Au2 Ge2 La1 (P4/nmm) by r²SCAN -> electrons per atom (filled shells, Ge 4s) 1.5, band centre from the Fermi level (filled shells, Ge 4s) -8.74 eV, electrons per atom (filled shells, Ge 4p) 2.9, band centre from the Fermi level (filled shells, Ge 4p) -3.52 eV